aqueous acid attack by H<sub>3</sub>O⁺ on cluster-modeled SiO<sub>2</sub> (Si(OSiH<sub>3</sub>)<sub>2</sub>Cl-OSiH<sub>3</sub>) with hydrolytic Si-O bond rupture, with 3 extra explicit water molecules and 1 M etchant, via an associative route by PBE0-D3(BJ)/SMD//B3LYP-D4 (remark: this method missed its lab check; a lower path may exist; probably too high, as the hydronium must stay beside the bond) -> largest free energy barrier at 25 °C measured from the reactants or any preceding minimum 118.5 kJ mol⁻¹, lg(k/s⁻¹) per bond from Eyring theory at 25 °C and c(etchant) = 1 mol/L -8.0
t-HfO<sub>2</sub>:Er (P42/nmc) with 12.5% Er on the cation sublattice and 3.12% charge-compensating V_O on the O sublattice, stress-free, Hf<sub>28</sub>Er<sub>4</sub>O<sub>62</sub> SQS supercell, one configuration by r2SCAN+rVV10 (remark: the tetragonal cell is distorted, and is tetragonal only on average) -> Born effective charge Z* of Er (average) 3.94 e, Born effective charge Z* of Hf (average) 5.20 e, Born effective charge Z* of O (average) -2.60 e
otherwise clean Si(001)-2×1 at ε∥ = −3.0%, reaction SiH2Cl* → SiHCl* + H* (decomposition of an adsorbed fragment; the group's H moves to a surface Si atom that is two bonds from its site, and its Si atom bonds to a surface Si atom that is two bonds from its site) at the two atoms of one dimer (Si-SiH2Cl and Si-Cl), cell cross-section 2.22 nm² parallel to the surface by rev-vdW-DF2//r2SCAN+rVV10 (remark: r2SCAN+rVV10 missed its lab check on barriers; a state with two lone dangling bonds may have a lower, spin-polarized form; the saddle may be that of another motion) -> forward reaction barrier, E<sub>a</sub>,fwd 1.03 eV, reverse barrier height E<sub>b</sub>,rev 1.43 eV
α-cristobalite SiO<sub>2</sub>(101) slab terminated by 2.4 Me3SiO and 2.4 OH groups per nm² of surface, O atom (in O4Ru; bonded to Ru, and to Si of the surface) of reacted RuO4 (turned into CH3O4Ru (with CH3 from the slab, on Si)), coverage 0.61 × 10¹⁴ cm⁻² by PBEsol ΔSCF on r2SCAN+rVV10 geometries (remark: not checked against measurements; one of several forms of this termination; other products may be lower) -> O 1s BE shift (reference: O attached to Ru in RuO<sub>4</sub> vapor) -2.90 eV
amorphous In-Ga-Zn oxide (In:Ga:Zn = 1:3:6), Ga atom (bonded to 4 O; 3.97 Å from the defect) at an O vacancy holding one H (charge -1; as H on metal; the missing O was bonded to 1 Ga and 3 Zn; nearest metals Ga at 1.7 Å, Zn at 2.0 Å, Zn at 2.7 Å, Zn at 3.1 Å and Zn at 3.2 Å) by LAK on r2SCAN geometries (remark: such values missed their lab check; a learned potential made the glass; it may ionize in a larger cell; metals trap two of the electrons, and in HSE06 such forms are almost never as stable as charge +1) -> NQCC C_Q for Ga-71 20.6 MHz
bare ruthenium(0001) versus amorphous Al<sub>2</sub>O<sub>3</sub>, OH coverage 7.2 nm⁻², initial uptake of tetrakis(dimethylamido)titanium with no inhibitor, p<sub>precursor</sub> = 10 Pa by transition-state theory on r2SCAN+rVV10 (no better than guessing on published processes) (remark: this method missed its lab check on sticking probabilities; first steps on ideal surfaces, not a film's selectivity; one patch of a glass that a learned potential made; the slab has a lower form; this approach missed its lab check on selectivity; uptake on Ru(0001) may be too high) -> decadic logarithm of the uptake rate ratio r(Ru(0001))/r(Al<sub>2</sub>O<sub>3</sub>) at 150 °C 0.0, decadic logarithm of the uptake rate ratio r(Ru(0001))/r(Al<sub>2</sub>O<sub>3</sub>) at 250 °C 0.1
adsorbate-free β-Si<sub>3</sub>N<sub>4</sub>(0001), Al atom (bonded to 2 C and Cl, and to N of the surface) of intact adsorbed AlMe2Cl, coverage 0.67 × 10¹⁴ cm⁻² by r2SCAN+rVV10 (remark: the surface is metastable, as it has a lower form; at best metastable, as a reacted form is lower) -> shortest Al–C bond length 1.92 Å, longest Al-C bond distance 2.22 Å, interatomic distance between bonded Al and Cl atoms 2.40 Å, aluminum–nitrogen bond distance to the surface 1.79 Å, z coordinate relative to the highest non-hydrogen atom of the slab without adsorbate 1.5 Å
amorphous InGaZnO4 (cooled at 270 K/ps), O atom (neighbours Ga at 1.85 Å (which has 4 O), Ga at 1.96 Å (4 O), Zn at 2.00 Å (4 O); 2.29 Å from the defect) at an O vacancy (charge +2; the missing O was bonded to 1 In, 1 Ga and 1 Zn; nearest metals In at 1.9 Å, Zn at 2.0 Å, Ga at 2.5 Å, Ga at 3.1 Å and Ga at 3.3 Å) by r2SCAN ΔSCF (remark: not checked against measurements; a learned potential made the glass; without the cell's charged background, about 0.2 eV higher per unit of positive charge) -> O 1s core-level binding energy shift relative to the O average in the defect-free film 0.85 eV
unmodified molybdenum (110), ordered monolayer of the thiol C18H38S (R-SH → RS* + ½ H2, R = octadecyl), molecular coverage 4.09 nm⁻², 2 per periodic cell by BEEF-vdW on rev-vdW-DF2 geometries (remark: this kind of calculation missed its lab check; such changes were mostly too negative) -> overlayer-induced change in work function ΔW -1.81 eV
Al-O cleavage by aqueous acetic acid in an Al(OH)<sub>2</sub>(H<sub>2</sub>O)-OAl(OH)<sub>2</sub>(H<sub>2</sub>O) cluster representing Al<sub>2</sub>O<sub>3</sub>, 1 M etchant, 3 more waters treated explicitly, bond from the metal to the incoming group forms first by B3LYP-D4/C-PCM (remark: this method missed its lab check; the metal has fewer neighbors than in many solids, so may react far more easily than its film; the metal may hold too few waters; ωB97M-V's barriers on metals are below measured ones; forms with a further bridge, which can be much lower, were left out) -> free energy difference at 25 °C between the two points that fix the ωB97M-V barrier (upper minus lower) 47.1 kJ mol⁻¹
PtCl2(CO)* → PtCl2* + CO* on Si-terminated PtSi(011) (b < a < c) by r2SCAN+rVV10//rev-vdW-DF2 (remark: the same calculation in rev-vdW-DF2 missed its lab check) -> activation energy (E<sub>a</sub>) relative to the adsorbed reactant state 1.38 eV
pristine monoclinic HfO<sub>2</sub>(-111), surface O atom (bonded to 2 Hf, and to B of the adsorbate; level with the adsorbate-free surface's top heavy atom) beside intact adsorbed BCl3, coverage 0.76 × 10¹⁴ cm⁻² by r2SCAN ΔSCF on r2SCAN+rVV10 geometries (remark: its lab check passed, but had no case like this) -> O 1s core ionization energy (relative to the vacuum level of the surface with no adsorbate, calibrated using one experimental peak) 536.31 eV, binding energy offset of the oxygen 1s photoemission peak from the substrate's own peak 0.82 eV, O 1s BE shift from the substrate line (initial-state part only) 0.04 eV, relaxation contribution to the O 1s chemical shift with respect to the substrate peak 0.78 eV
reaction Mo(N(CH3)2)3(NH)* → Mo(N(CH3)2)3N* + H* on Mo/N-terminated β-Mo2N(001) by RPBE//rev-vdW-DF2 -> activation energy (E<sub>a</sub>) relative to the adsorbed reactant state 0.87 eV
H_O in a-GaZnO (Ga:Zn = 1:1), +1 charge state, H coordinated to two Zn (1.72, 1.83 Å) and one Ga (2.08 Å), nearest O 2.46 Å from H by r²SCAN (remark: a learned potential made the glass; this method's wavenumbers just missed their lab check) -> ω<sub>max</sub> of H (harmonic) 1382 1/cm, QTAIM charge of H -0.47 e
hydrogenated amorphous silicon (a-Si:H) containing 10% hydrogen (H<sub>12</sub>Si<sub>108</sub> supercell), one NO molecule, at one supercell's bottleneck, with a closest O–H contact of 2.09 Å and its centre 1.35 Å from the nearest atom of the empty host by r2SCAN+rVV10 (remark: not checked against measurements; a learned potential made the glass; the search can miss sites where the gas takes an electron or reacts; for the intact gas, which may also react with the glass; the gas reacts beyond the saddle) -> energy barrier for permeation from the gas phase to the highest saddle point on the most favourable path through the glass 1.20 eV, activation energy for diffusion, from the most stable site to the top of the easiest path through the glass 1.33 eV, change in the permeation barrier due to zero-point motion 0.03 eV
Bi monomer on Ni(111) by RPBE -> shortest interatomic distance to Ni at the equilibrium adsorption site (lowest in energy) 2.58 Å, adsorption height at the most stable site, measured from the clean surface's topmost atom 2.11 Å, net atomic charge from Bader analysis at the most stable site 0.30 e, magnitude of the adatom's Hirshfeld magnetic moment (spin only) at the lowest-energy site 0.02 Bohr magnetons, E<sub>hcp</sub> − E<sub>fcc</sub> 0.011 eV